Simulation summary

crystal; case; functional; remark; result
3C polytype of SiC (F-43m) with antimony substituting for 3.12% of the silicon at a dopant density of 1.5×10²¹ cm⁻³; neutral dopants in a periodic supercell, undoped r2SCAN lattice parameters, without SOC; TASK on r2SCAN geometries; the same calculation in HSE06 missed its lab check; "Fermi level above the valence band edge 2.620 eV; optical effective mass of the electrons 0.349 m_e; unscreened plasma energy 2.44 eV"
InGaZnO4 (R3m) with Nb on 25% of the In sites (3.1×10²¹ cm⁻³); crystal with Ga and Zn in separate layers, periodic array of neutral dopants, at the undoped r2SCAN lattice, site symmetry 3m, no spin-orbit coupling; TASK on r2SCAN geometries; "the same calculation in HSE06 missed its lab check; another form is close in energy, and other methods may prefer it; dopant states pin the Fermi level, so the carrier count is an estimate"; "Fermi level above the valence band edge 3.758 eV; rise of the absorption edge 1.093 eV"
InGaZnO₄:Sn (R3m, 11.1% substitution on the Ga site, [Sn] = 1.4×10²¹ cm⁻³); Ga and Zn on separate crystal planes, periodically arranged neutral dopants, cell fixed to the undoped r2SCAN one, spin-orbit interaction omitted; r²SCAN; the same calculation in HSE06 missed its lab check; "Fermi level above the valence band edge 2.898 eV; rise of the absorption edge 1.162 eV; optical effective mass of the electrons 0.472 m_e; unscreened plasma energy 1.99 eV"
InGaZnO4 (R3m) with Si on 25% of the In sites (3.1×10²¹ cm⁻³); crystal with Ga and Zn in separate layers, periodic array of neutral dopants, at the undoped r2SCAN lattice, no spin-orbit coupling; r²SCAN; the same calculation in HSE06 missed its lab check; "Fermi level above the valence band edge 3.379 eV; rise of the absorption edge 1.635 eV; optical effective mass of the electrons 0.719 m_e; unscreened plasma energy 2.43 eV"
3C-SiC (F-43m) with P on 3.12% of the Si sites (1.5×10²¹ cm⁻³); periodic array of neutral dopants, at the undoped r2SCAN lattice, no spin-orbit coupling; r²SCAN; the same calculation in HSE06 missed its lab check; "Fermi level above the valence band edge 2.338 eV; optical effective mass of the electrons 0.377 m_e; unscreened plasma energy 2.35 eV"
InGaZnO₄:F (R3m, 6.25% substitution on the O site, [F] = 3.1×10²¹ cm⁻³); crystal with Ga and Zn in separate layers, periodic array of neutral dopants, site beside 1 Ga and 3 Zn, at the undoped r2SCAN lattice, site symmetry 3m, no spin-orbit coupling; LAK on r2SCAN geometries; "the same calculation in HSE06 missed its lab check; another form is close in energy, and other methods may prefer it"; "Fermi level above the valence band edge 4.022 eV; rise of the absorption edge 2.049 eV; optical effective mass of the electrons 0.646 m_e; unscreened plasma energy 2.56 eV"
heavily Zr-doped ZnO (P6₃mc) at a doping level of 8.8×10²⁰ cm⁻³ (2.08% of Zn replaced); neutral dopants in a periodic supercell, undoped r2SCAN lattice parameters, without SOC; TASK on r2SCAN geometries; the same calculation in HSE06 missed its lab check; "Fermi level above the valence band edge 3.370 eV; rise of the absorption edge 1.488 eV; optical effective mass of the electrons 0.512 m_e; unscreened plasma energy 2.18 eV"
Si3Ge (P-4m2) with As on 3.12% of the Ge sites (3.8×10²⁰ cm⁻³); ordered alloy, periodic array of neutral dopants, at the undoped r2SCAN lattice, no spin-orbit coupling; r²SCAN; "the same calculation in HSE06 missed its lab check; the sampled k-points may miss some valleys"; "Fermi level above the valence band edge 0.800 eV; optical effective mass of the electrons 0.427 m_e; unscreened plasma energy 1.10 eV"